Calculated properties

Task: estimate the r2SCAN result for V_O defect in amorphous In-Zn oxide, In/Zn = 2/1 (remark: a learned potential made the glass; not checked against measurements; the RPA puts such levels lower in energy; some of its traps are shallow in r2SCAN, and may ionise in a larger cell; leaves out sites that trap nothing; at some sites another trap is over 1 eV lower).
Answer: standard deviation of the (+2/0) charge transition level over sites 0.30 eV and site-to-site variation (standard deviation) of the +2/0 level, after any energetically favorable hop at each charge 0.27 eV

Q: What does HSE06 give for an O vacancy holding one H in amorphous Ga-Sn oxide (Ga:Sn = 1:1) (remark: a learned potential made the glass; not checked against measurements; the RPA puts such levels lower in energy; some of its traps are shallow in r2SCAN, and may ionise in a larger cell; at some sites another trap is over 1 eV lower)?
A: The standard deviation of the (+1/-1) charge transition level over sites is 0.36 eV and the site-to-site variation (standard deviation) of the +1/-1 level, after any energetically favorable hop at each charge is 0.46 eV.

Q: What does HSE06 (relaxed in HSE06) give for interstitial O in amorphous Ga-Zn oxide (Ga:Zn = 1:2) (remark: a learned potential made the glass; not checked against measurements, and a related check on crystals missed)?
A: The standard deviation of the (0/-2) charge transition level over sites is 0.19 eV, the standard deviation of the (0/-1) charge transition level over sites is 0.37 eV, the standard deviation of the (-1/-2) charge transition level over sites is 0.20 eV, the standard deviation σ of the site-resolved (0/-2) charge-state transition levels referenced to the valence-band maximum is 0.20 eV, the standard deviation σ of the site-resolved (0/-1) charge-state transition levels referenced to the valence-band maximum is 0.38 eV and the standard deviation σ of the site-resolved (-1/-2) charge-state transition levels referenced to the valence-band maximum is 0.20 eV.